Simulation summary

We ran HSE06 + SOC on positive charge carriers (holes) in cubic Rb$_2$SeCl$_6$ (Fm$\bar{3}$m) and found that its thermopower S with 1e+18 carriers/cm³ at 300 K is 722 μV K⁻¹, its thermopower S with 1e+19 carriers/cm³ at 300 K is 523 μV K⁻¹, its thermopower S with 1e+20 carriers/cm³ at 300 K is 324 μV K⁻¹ and its thermopower S with 1e+21 carriers/cm³ at 300 K is 120 μV K⁻¹. When orthorhombic BaPt$_2$Al$_5$ (Immm) is calculated with PBEsol + SOC, the temperature coefficient of resistivity at 300 K is 0.37 % per K, the volume resistivity at 77 K is 3.4 μΩ-cm, the ρ$_{wire}$ (8 nm, 300 K, best of three axes) is 29 μΩ-cm, the current-weighted electron mean free path at 300 K is 10 nm, the Drude scattering time τ at 300 K is 12 fs and the electronic thermal conductivity from the Wiedemann–Franz law at 300 K is 35 W/m·K. We ran hybrid DFT (HSE06) on monoclinic SrHf$_2$F$_{10}$ (C2/c) and found that its ε$_∞$ is 2.16, its optical index n is 1.47, its double refraction is 0.012, its sub-bandgap reflectance is 0.036 and its electronic polarizability is 12.7 Å³ per formula unit. We ran r2SCAN+rVV10 on monoclinic C$_{14}$H$_{14}$CoN$_8$O$_2$ (P2$_1$/c) (remark: without LO-TO splitting) and found that its highest-frequency Γ mode without LO–TO splitting is 3220 cm⁻¹. When Ba3(PO4)2 (R-3m) is calculated with DFT (r2SCAN), the averaged Ba self-IFC is 104 N/m, the averaged P self-IFC is 983 N/m and the averaged O self-IFC is 300 N/m. When hexagonal La$_3$FeGaS$_7$ (P6$_3$) (300 K) is calculated with DFT (r2SCAN), the lattice thermal conductivity along the a axis is 0.70 W/m·K, the lattice thermal conductivity κ$_l$ in the b direction is 0.70 W/m·K and the LTC along the c-axis is 1.3 W/m·K. When orthorhombic BaMn$_3$(PO$_4$)$_3$ (Imma) is calculated with r2SCAN+U, the single-axis rms displacement u$_{rms}$ (Ba, 298 K) is 0.089 angstrom, the single-axis rms displacement u$_{rms}$ (Mn, 298 K) is 0.081 angstrom, the single-axis rms displacement u$_{rms}$ (P, 298 K) is 0.070 angstrom and the single-axis rms displacement u$_{rms}$ (O, 298 K) is 0.092 angstrom. We ran r2SCAN + SOC on positive charge carriers (holes) in tetragonal Ag$_2$SnF$_6$ (P4$_2$/mnm) (remark: The holes are so heavy that they may hop rather than move in bands, which the calculation assumes) and found that its thermopower S with 1e+18 carriers/cm³ at 600 K is 840 μV K⁻¹, its thermopower S with 1e+19 carriers/cm³ at 600 K is 641 μV K⁻¹, its thermopower S with 1e+20 carriers/cm³ at 600 K is 443 μV K⁻¹ and its thermopower S with 1e+21 carriers/cm³ at 600 K is 243 μV K⁻¹. When conduction-band electrons in monoclinic sodium zinc orthosilicate (Pc) is calculated with HSE06 + SOC, the (S²σ/τ)_max at T = 300 K is 2.8 ×10¹⁰ W/(m K² s), the (S²σ/τ)_max at T = 600 K is 7.7 ×10¹⁰ W/(m K² s) and the (S²σ/τ)_max at T = 900 K is 14 ×10¹⁰ W/(m K² s). When rhombohedral ordered In$_{0.5}$Al$_{0.5}$Sb (R3m) is calculated with r2SCAN + SOC (remark: The undoped crystal's own electrons and holes change the coefficient by 10 μV/K or more up to 10¹⁸ per cm³ at 900 K, and the second set's often at heavier doping and lower temperature too. Those values hang on the gap, and on giving electrons and holes the same relaxation time. r2SCAN usually makes a gap too narrow. HSE06 gives these bands a gap of 0.91 eV), the Seebeck coefficient S of the undoped material at 600 K is -253 μV K⁻¹ and the Seebeck coefficient S of the undoped material at 900 K is -201 μV K⁻¹. When K2SrV4O12 (P4/nbm) is calculated with DFT (r2SCAN), the phonon cut-off frequency ν$_{max}$ is 1030 cm⁻¹, the zone-center wavenumber ν$_{LO}$ of the highest longitudinal mode is 1023 cm⁻¹, the arithmetic mean of the phonon frequencies is 370 cm⁻¹, the Θ$_D$ from the first moment of the phonon DOS is 711 K, the width of the largest phonon bandgap is 101 cm⁻¹ and the vibrational zero-point energy is 68.9 meV per atom. We ran DFT (r2SCAN) on K2ZnSi2O6 (C2221) and found that its largest linear electro-optic coefficient is 0.80 pm/V, its (n³r)_max is 3.25 pm/V and its highest n³r normalized by the relative permittivity in the field direction is 0.36 pm/V. When triclinic Ge$_7$Si$_{25}$ (P1) is calculated with DFT (r2SCAN) (remark: signs depend on the cell's orientation), the piezoelectric charge constant (d$_{11}$) is 0.0 pC/N, the piezoelectric charge constant (d$_{12}$) is 0.0 pC/N, the piezoelectric charge constant (d$_{13}$) is 0.0 pC/N, the piezoelectric charge constant (d$_{14}$) is 0.0 pC/N, the piezoelectric charge constant (d$_{15}$) is 0.0 pC/N and the piezoelectric charge constant (d$_{16}$) is 0.0 pC/N. When monoclinic Mg$_4$SiS$_6$ (Cc) is calculated with DFT (r2SCAN), the elastic modulus c$_{11}$ is 70.6 GPa, the elastic modulus c$_{12}$ is 31.8 GPa, the elastic modulus c$_{13}$ is 23.6 GPa, the elastic modulus c$_{22}$ is 56.2 GPa, the elastic modulus c$_{23}$ is 28.4 GPa and the elastic modulus c$_{33}$ is 74.1 GPa. We ran HSE06 + SOC on conduction-band electrons in monoclinic K$_2$Ag$_4$S$_3$ (C2/m) and found that its thermopower S with 1e+18 carriers/cm³ at 900 K is -454 μV K⁻¹, its thermopower S with 1e+19 carriers/cm³ at 900 K is -320 μV K⁻¹, its thermopower S with 1e+20 carriers/cm³ at 900 K is -145 μV K⁻¹ and its thermopower S with 1e+21 carriers/cm³ at 900 K is -29 μV K⁻¹. We ran DFT (r2SCAN) on half-Heusler ZrRhSb and found that its average phonon frequency of the Zr atoms is 180 cm⁻¹, its average phonon frequency of the Rh atoms is 165 cm⁻¹ and its average phonon frequency of the Sb atoms is 150 cm⁻¹. We ran DFT (r2SCAN) on Sr4PbO5 (I4) and found that its average phonon frequency of the Sr atoms is 141 cm⁻¹, its average phonon frequency of the Pb atoms is 77 cm⁻¹ and its average phonon frequency of the O atoms is 290 cm⁻¹. We ran r2SCAN+rVV10 on rhombohedral BiInTe$_2$ (R3m) and found that its phonon contribution to the Helmholtz free energy (T = 50 K) is 11 meV per atom, its phonon contribution to the Helmholtz free energy (T = 100 K) is 0.0 meV per atom, its phonon contribution to the Helmholtz free energy (T = 200 K) is -37 meV per atom, its phonon contribution to the Helmholtz free energy (T = 298 K) is -87 meV per atom, its phonon contribution to the Helmholtz free energy (T = 600 K) is -284 meV per atom and its phonon contribution to the Helmholtz free energy (T = 1000 K) is -606 meV per atom. We ran r2SCAN+rVV10 on monoclinic Hg$_2$Ge$_2$As$_3$P (C2) (300 K) and found that its cubic anharmonic force as a percentage of the harmonic force at classical thermal displacements is 19, its four-phonon scattering as a percentage of all scattering of heat-carrying phonons is 28 and its percentage of lattice thermal conductivity from wave-like tunnelling is 5. We ran DFT (r2SCAN) on orthorhombic TiRu$_3$O$_8$ (Immm) (300 K) and found that its frequency below which phonons contribute 50% of κ$_L$ is 89 cm⁻¹ and its frequency below which phonons contribute 90% of κ$_L$ is 217 cm⁻¹. We ran HSE06 + SOC on holes in SrS2 (I4/mcm) and found that its thermopower S with 1e+18 carriers/cm³ at 900 K is 599 μV K⁻¹, its thermopower S with 1e+19 carriers/cm³ at 900 K is 402 μV K⁻¹, its thermopower S with 1e+20 carriers/cm³ at 900 K is 214 μV K⁻¹ and its thermopower S with 1e+21 carriers/cm³ at 900 K is 83 μV K⁻¹. When triclinic InSe$_3$ (P1) is calculated with r2SCAN+rVV10, the mean atomic volume is 28.7 Å³ per atom. When orthorhombic Sc$_2$TeS$_2$ (Immm) is calculated with hybrid DFT (HSE06), the ε$_∞$ is 7.83, the optical index n is 2.80, the double refraction is 0.410, the sub-bandgap reflectance is 0.224 and the electronic polarizability is 20.6 Å³ per formula unit. When Mg2AsN3 (Cmc21) is calculated with DFT (r2SCAN), the ω$_{LO}$,max is 915 cm⁻¹.